Within MS-B86bl, a sheet of ZrSnTe3S (remark: doubtful: it includes the strain energy of another functional's geometry) is found to have an E_mix (reference: ZrSnTe4 and ZrSnS4 sheets of the same type) of -37.91 meV atom⁻¹. Within MS-B86bl, a nanosheet of ZrSnTe2S2 (remark: doubtful: it includes the strain energy of another functional's geometry) is found to have an E_mix (reference: ZrSnTe4 and ZrSnS4 sheets of the same type) of 56.62 meV atom⁻¹.